DFT results

1. rhombohedral B6N5P (space group R3, rhombohedral), neutral point defect V_B (site 4 of 4), simulation box of 48 atoms: DFT (PBEsol) (remark: doubtful: the moment doesn't fit the electron count, so bands are partly filled on this k-mesh) net spin moment of the cell 2.377 μB, largest spin moment on one atom 0.263 μB